DFT results

With PET-OMat-S (machine-learned potential), we obtain for Cu₄Hg₂S₄SeSi₂Te₃ in No. 1 a formation energy of -0.2 eV per atom.

With r2SCAN meta-GGA, we obtain for GeHf₂Ni₄Si₃Ti₂ in No. 8 a formation energy of -0.8 eV per atom.

With rVV10, we obtain for a sheet of GaBNP in C2/m (1 layer) a formation energy of -0.2 eV per atom.

Calculations on AgPt₂Sc₄Zn in No. 166 with SevenNet-0 (machine-learned potential) yield a formation energy of -0.9 eV per atom.

With vdW-DF3-opt1, we obtain for Au₆In₂Sn in No. 12 a formation energy of -0.1 eV per atom.

Calculations on AsGa₇N₃Sb₃ in No. 1 with HSE06 hybrid DFT yield a formation energy of -0.1 eV per atom.

With r2SCAN+SOC, we obtain for Al₄GaPt in No. 141 a formation energy of -0.6 eV per atom.

Calculations on CdHg₅Mg₄S₂Se₈ in No. 6 with PET-MAD-S 1.6 (machine-learned potential) yield a formation energy of -0.8 eV per atom.